Calculated properties

compound  space group  case  method  remark  result  experiment
Ba2AgSbO6  I4/m  (100)-oriented surface, d_slab = 5.6 Å  hybrid DFT (HSE06)  -  computed VBM–CBM gap 1.48 eV  -
NbCo2 intermetallic  Fd-3m  gold-on-niobium substitution (Au_{Nb}), 1/8 substitution  hybrid DFT (HSE06)  doubtful: it includes the strain energy of another functional's geometry  substitutional energy -10.61 eV  -
NiAl2O4  I41/amd  B substituting for Ni, 1 in 4  DFT (r2SCAN)  doubtful: it includes the strain energy of another functional's geometry  substitutional energy -1.37 eV  -
Sn8Ge7Si  P3m1  neutral tin self-interstitial (Sn_{i}), relative to the pure elements, supercell of 48 atoms  optB88-vdW  doubtful: it includes the strain energy of another functional's geometry  defect formation energy 1.43 eV  -
WVMo2Se8 (tungsten vanadium molybdenum selenide)  Cm  -  r2SCAN+D3(BJ)  doubtful: it includes the strain energy of another functional's geometry  formation energy per atom -0.72 eV atom⁻¹  -
MgScTaO5  Amm2  -  rMS-RPBEl  -  computed maximum bandgap in the neighbourhood of the Fermi energy 4.012 eV; computed occupied-unoccupied gap 4.012 eV  -
Co8Al intermetallic  I4/mmm  (101)-oriented surface, d_slab = 9.4 Å  BLYP  -  E_vac − EF 3.67 eV  -
Sn3GeSi2N8  R3m  neutral antisite tin on the silicon sublattice (Sn_{Si}) (4-fold site), relative to the pure elements, supercell of 28 atoms  r2SCAN+rVV10  -  defect formation energy 2.16 eV  -
LiSr2RuO6  I4/m  (100) surface, 8.2 Å film  DFT (PBEsol)  doubtful: the cells may differ in a second way, such as a distortion that only some of them made, so their differences needn't come from the stated change  E_vac − EF 5.53 eV  -
TlCrO2Cl2  Pmm2  -  vdW-DF2  -  net spin moment 0.50 μB/atom  -
ZnBiO3  P-1  -  DSH+SOC  doubtful  computed maximum bandgap in the neighbourhood of the Fermi energy 2.587 eV  -
Ir7Zn intermetallic  Fm-3m  neutral vacant iridium site (Va_{Ir}) (next to 10 Ir and 2 Zn), 32-atom simulation cell, Zn-rich chemical potentials  PET-MAD-S 1.6 (machine-learned potential)  -  defect formation energy 1.36 eV  -
La3Ru2Cu4  C2/m  (001) surface, 8.0 Å film  DFT (r2SCAN)  -  computed VBM–CBM gap 0.00 eV  -
AuAsO4  I-4  (100) surface, 12.1 Å film  HSEsol+SOC  -  EA 5.67 eV  -
Pd4Ag5 intermetallic  C2/m  copper-on-palladium substitution (Cu_{Pd}) (next to 8 Ag and 4 Pd), 1/16 substitution  hybrid DFT (HSE06)  doubtful: it includes the strain energy of another functional's geometry  substitutional energy 0.16 eV  -
hexagonal BaTiO3  -  -  DFT (r2SCAN)  -  formation energy per atom -3.40 eV atom⁻¹  BaTiO3 (P4mm): formation enthalpy = -1659.8 kJ/mol (298 K)
YMn4Al8 intermetallic  I4/mmm  iron-on-manganese substitution (Fe_{Mn}), 12.5% Fe-doped  DFT (r2SCAN)  doubtful: the cells may be in different spin or electronic states, so their differences needn't come from the stated change  mean distance between the dopant and its 10 nearest neighbours 2.589 Å  -
Mg2Mo3O8 (magnesium molybdenum oxide)  P63mc  zinc-on-molybdenum substitution (Zn_{Mo}), 1/6 substitution  hybrid DFT (HSE06)  doubtful: a label or description may not fit the structure that was computed  computed maximum bandgap in the neighbourhood of the Fermi energy 1.698 eV; computed occupied-unoccupied gap 1.698 eV  -
VGaO2 (vanadium gallium oxide)  R-3m  -  DFT (PBEsol)  without LO-TO splitting  highest phonon wavenumber at q = 0 (without LO–TO splitting) 607 1/cm  -
Cd5ZnS5Te  P3m1  In substituting for Cd (site 1 of 5), 1 in 20  hybrid DFT (HSE06)  -  substitutional energy 1.18 eV  -
cubic perovskite CsMnCl3  -  iron-on-manganese substitution (Fe_{Mn}), 1/8 substitution  DD-PBE0  -  computed occupied-unoccupied gap 4.779 eV; net μ_spin per cell 1 Bohr magnetons; maximum local spin moment 4.530 Bohr magnetons  -
CsK3Mg2Pb2 intermetallic  Pm  lithium-on-magnesium substitution (Li_{Mg}), 1/8 substitution  DFT (r2SCAN)  -  a-axis lattice constant 7.094 Å; unit-cell edge length b 6.635 Å; unit-cell parameter c 7.428 Å; mean distance between the dopant and its 2 nearest neighbours 2.828 Å; relative change in volume per atom -0.210 %  -
Li2GeS3  Imm2  -  DFT (PBEsol)  -  strong-absorption onset (α = 10 μm⁻¹) 3.324 eV; spectral reflectance at 589 nm 19.69 %; refractive index n (λ = 589 nm) 2.590; extinction coefficient k at 589 nm 0.114; refractive index n (λ = 193 nm) 2.307; extinction coefficient k at 193 nm 1.714  -
Cd4Zn2Se5Te  P3m1  neutral antisite zinc on the cadmium sublattice (Zn_{Cd}) (site 3 of 4), 36-atom host supercell  r2SCAN+D4  -  computed maximum bandgap in the neighbourhood of the Fermi energy 0.492 eV; computed occupied-unoccupied gap 0.492 eV  -